We ran DFT-r2SCAN on the (110) surface plane of strontium zirconium oxide (Sr2Zr3O8) (space group C2/m) (11.2 Å film) and found that its valence band maximum below the vacuum level is 5.80 eV.
We ran EV93 on the (110) surface plane of zinc hafnium nitride (ZnHfN2) (space group I-42d) (6.6 Å film) and found that its valence band maximum below the vacuum level is 3.36 eV.
When the (100) surface plane of platinum tin sulfide (PtSnS) (space group Pca21) (12.2 Å film) is calculated with DFT-HSE06, the valence band maximum below the vacuum level is 4.98 eV.
We ran DFT-HSE06 on Hf substituting for Zr in a sheet of ZrTiS4 (1 in 6) and found that its valence band maximum below the vacuum level is 6.75 eV.
We ran DFT-r2SCAN on Ti2N2S(010) (space group Cmc21) (8.9 Å film) and found that its valence band maximum below the vacuum level is 5.79 eV.
When the (100) surface of Ca2MgS3 (space group Immm) (11.6 Å film) is calculated with WC, the valence band maximum below the vacuum level is 4.27 eV.
When the (10-11) surface of AgAsO3 (space group R-3) (12.4 Å film) is calculated with TASK, the valence band maximum below the vacuum level is 6.37 eV.
When a thin (11-20)-oriented layer of lithium tin bismuth telluride (LiSn3BiTe5) (about 9 Å thick (on the ordered crystal's own axes)) is calculated with DFT-r2SCAN, the valence band maximum below the vacuum level is 4.62 eV.
When the (100) surface of alpha-YSF (space group P4/nmm) (3.7 Å film) is calculated with DFT-r2SCAN, the valence band maximum below the vacuum level is 6.72 eV.
When a nanosheet of VSe2H (space group R3m) (5 layers) is calculated with r2SCAN+D3(BJ) (remark: doubtful), the valence band maximum below the vacuum level is 5.48 eV.
We ran r2SCAN+rVV10 on the (010) surface plane of scandium sulfide (Sc2S3) (space group Fddd) (7.7 Å film) and found that its valence band maximum below the vacuum level is 5.71 eV.
When a nanosheet of Hf2PtS3Se3 is calculated with DFT-r2SCAN, the valence band maximum below the vacuum level is 5.99 eV.
When the (110) surface of Cu2SiSeTe2 (space group Cmc21) (12.1 Å film) is calculated with DFT-r2SCAN, the valence band maximum below the vacuum level is 4.99 eV.
We ran DFT-PBEsol on oxygen at the sulfur position (OS) in a sheet of BiSF (25% O) (remark: doubtful) and found that its valence band maximum below the vacuum level is 6.94 eV.
When the (010) surface plane of lithium barium zirconium sulfide (Li2Ba2ZrS5) (space group C2/m) (8.0 Å film) is calculated with DFT-PBEsol, the valence band maximum below the vacuum level is 4.82 eV.
We ran DFT-r2SCAN on the (11-20) surface of K5AuP2 (space group R-3m) (11.1 Å film) and found that its valence band maximum below the vacuum level is 2.23 eV.
We ran DFT-r2SCAN on ordered Rb0.4Na0.6Br(010) (space group C2/m) (8.9 Å film) and found that its valence band maximum below the vacuum level is 5.74 eV.
When the (110) surface of BeCN2 (space group I-42d) (10.9 Å film) is calculated with HSEsol, the valence band maximum below the vacuum level is 7.43 eV.
When a (010) film of K2NaGaAs2 (about 7 Å thick, with Rb for the outermost K) is calculated with TASK, the valence band maximum below the vacuum level is 1.27 eV.
We ran r2SCAN+D4 on K2TlPO4(100) (space group Imm2) (8.5 Å film) and found that its valence band maximum below the vacuum level is 5.39 eV.
We ran DFT-r2SCAN on the (010) surface plane of manganese titanium sulfide (Mn2TiS4) (space group Cm) (4.8 Å film) (remark: doubtful) and found that its valence band maximum below the vacuum level is 5.57 eV.
When the (010) surface plane of lanthanum niobium oxide (LaNbO4) (space group P2/c) (17.0 Å film) is calculated with DFT-PBEsol, the valence band maximum below the vacuum level is 6.81 eV.
We ran DFT-HSE06 on stannite Ag2CdGeSe4(100) (11.7 Å film) and found that its valence band maximum below the vacuum level is 6.45 eV.
When the (110) surface of MgZrIrAl (space group F-43m) (4.5 Å film) is calculated with DFT-r2SCAN, the valence band maximum below the vacuum level is 3.88 eV.